When PtCuZn3 (space group C2/c) is calculated with DFT (r2SCAN), the electrons per atom (filled shells, Pt 5d) is 9.4, the band centre from the Fermi level (filled shells, Pt 5d) is -3.67 eV, the electrons per atom (filled shells, Cu 3d) is 9.8, the band centre from the Fermi level (filled shells, Cu 3d) is -3.24 eV, the electrons per atom (filled shells, Zn 3d) is 10 and the band centre from the Fermi level (filled shells, Zn 3d) is -7.76 eV.